Computed values

We ran rev-vdW-DF2 on r2SCAN+rVV10 geometries on isolated Rh atom on defective free-standing ML 1H-MoTe₂ (one V_Te, upper Te sublayer) (remark: the same calculation in r2SCAN+rVV10 missed its lab check) and found that its depth of the deepest binding site below the free-atom energy (positive if bound) is 5.63 eV, its penetration transition-state energy vs. free atom is -3.03 eV, its most favorable site energy, adatom on the perfect sheet as reference is -2.25 eV and its transition-state energy for passing through the sheet, relative to an adatom on the pristine sheet is 0.35 eV.

When the gas-phase ion-pair formation e⁻ + TiCl4(PMe3) → TiCl4⁻ + PMe3⁺ + e⁻ is calculated with ωB97M-V//ωB97X-D3(BJ) (remark: not checked against measurements), the thermodynamic threshold energy at 0 K is 5.51 eV.

We ran LAK on r2SCAN geometries on an O atom (bonded to 4 Zn; 3.90 Å from the defect) at interstitial H (charge +1; as a hydroxyl; nearest metals Zn at 2.3 Å, Zn at 2.4 Å, Zn at 2.5 Å, Zn at 2.6 Å and In at 2.7 Å) in amorphous InGaZnO_x (In/Ga/Zn molar ratio 1/1/4) (remark: such values missed their lab check; a learned potential made the glass) and found that its ¹⁷O NMR quadrupolar coupling parameter C_Q is 1.12 MHz.

When SiH₂Cl₂ adsorbed on the bare (111) facet of Ni (coverage 1.20 per nm², reacted: split into SiHCl (on Ni), H (on Ni) and Cl (on Ni), 1 Si-H and 1 Si-Cl bonds opened) is calculated with r2SCAN+rVV10 in VASP (remark: this method missed its lab check), the energy change on reactive adsorption of the gas-phase molecule (negative if exothermic) is -2.83 eV.

When F on O's site next to N on O's site in InGaZnO4 (P2/m) (Ga and Zn ordered in rows, charge +1, spin 1/2, on the O site with 2 Ga and 2 Zn at a mean 2.03 Å and the O site with 3 In and 1 Zn at a mean 2.12 Å, about Cs symmetry, nucleus: F with 1 Zn at 2.20 Å and 3 In at 2.29 to 2.30 Å, part of the defect, 2.86 Å from the atom with the most spin) is calculated with r2SCAN on HSE06 geometries, the site spin magnetisation (Voronoi-cell integration) is 0.007 electrons.

We ran r2SCAN on Irᵢ in 4H-CSi (spin-polarized, total moment 1 μB at charge state +2 and 0 μB at charge state +1, not the lowest-energy structure but a metastable one at charge state +1) (remark: one charge is never the lowest (negative U); a lower electronic state was found; such barriers missed their lab check, and real ones can be far lower) and found that its classical hole capture barrier at charge +1 from the configuration coordinate diagram is 0.20 eV and its Marcus activation energy for hole capture by the defect in charge state +1 is 0.13 eV.

When the reaction Cu(acac)2 → Cu(acac)* + acac* (dissociative adsorption) on bare Ru(0001) facet (A = 1.01 nm² per surface cell) is calculated with r2SCAN+rVV10, the ΔZPE of reaction (separated reactants → product) is -0.06 eV.

When CNH₂/γ-TiAl(110) (Al-terminated) is calculated with r2SCAN+rVV10//rev-vdW-DF2 (remark: the same calculation in rev-vdW-DF2 missed its lab check; the slab's lower magnetic state isn't used), the formation energy relative to CH₄(g), NH₃(g) and H₂(g) is 1.08 eV.

We ran r2SCAN+rVV10 on CH₄ on an a-Al₂O₃ surface with an OH density of 7.2 nm⁻² (adsorbed as the whole molecule, 0.90 per square nanometre) (remark: not checked against measurements; one small patch, and a learned potential made the glass; the surface is metastable, as it has a lower form) and found that its E_ads (negative for stable adsorption) is -0.22 eV.

When Cr_Si in beta-N₄Si₃ (P6₃/m) is calculated with DD-RSH-CAM, the dNN(Cr–N) at q = +1 is 1.78 angstrom, the Cr dopant offset from the lattice site at q = +1 is 0.04 angstrom, the dNN(Cr–N) at q = 0 is 1.79 angstrom, the Cr dopant offset from the lattice site at q = 0 is 0.06 angstrom, the dNN(Cr–N) at q = -1 is 1.89 angstrom and the Cr dopant offset from the lattice site at q = -1 is 0.11 angstrom.

We ran RPBE on Siᵢ in IrSi (Pnma) (remark: the same calculation in r2SCAN missed its lab check on diffusion in compounds; the perfect crystal would probably distort at 0 K; the crystal distorts easily, so it may depend on the cell) and found that its Em along b is 0.51 eV and its activation energy for migration along [001] is 0.51 eV.

We ran r2SCAN+rVV10 on one triplet O2 molecule in normal-density amorphous SiO₂ generated by bond switching (most stable location in one simulation box, center-to-nearest-atom distance in undisturbed glass: 2.81 Å, shortest O···O contact: 2.87 Å) (remark: not checked against measurements; the glass is a bond-switching model; the search can miss sites where the gas takes an electron or reacts; a structure isn't fully relaxed) and found that its incorporation energy relative to the isolated gas species (negative if bound) is -0.32 eV and its solution-energy zero-point correction ΔE_ZPE is 0.03 eV.